Within PBE+D3, gallium aluminum phosphide (GaAl2P3) (Cmc21) (ordered Cmc21 structure with 56% unlike-atom pairs) (remark: doubtful: it includes the strain energy of another functional's geometry) is found to have an energy relative to the Cm order of 0.770 meV/atom.
Within DFT (PBE), PbSiGe2 (P3m1) is found to have an energy of formation of 0.3 eV per atom.
Within DFT (PBEsol), rubidium tin bromide (Pm-3m) (+1% (111) biaxial strain) (remark: doubtful: the gap is so narrow that the bands may be inverted) is found to have a hole mass (harmonic mean over directions) of 0.027 m_e.
Within DFT (PBE), the Fe-Co-Ni compound Fe14CoNi (Cmmm) (+2% (001) biaxial strain) is found to have a net moment of 2.3 μB per atom.